{"formula": "CoTiSi", "sg": "P-62m", "xc": "rev-vdW-DF2", "remark": "doubtful: the average over energy may be far from the value at the Fermi level itself, and can even change the other way", "density of states within about 0.4 eV of the Fermi energy [states/eV per atom]": 0.726}
{"formula": "ordered Mg0.5Hg0.5I", "sg": "P63/mmc", "case": "neutral vacancy on the Hg sublattice, supercell size: 32 atoms", "xc": "DSH", "calculated maximum bandgap in the neighbourhood of the Fermi energy [eV]": 4.552, "calculated electronic gap between occupied and empty levels [eV]": 4.552}